First-principles data

[r²SCAN] Mg solutes at the symmetric Σ11 (113)[1-10] tilt boundary in fcc Ir, taking the place of iridium atoms, 2.72 solute atoms per square nanometre: nearest-neighbour Mg–Ir spacing (minimum) = 2.74 Å, Bader charge of the Mg solute = 1.65 e, extra boundary-normal displacement of the grains compared with the clean boundary (positive = expansion) = 0.02 Å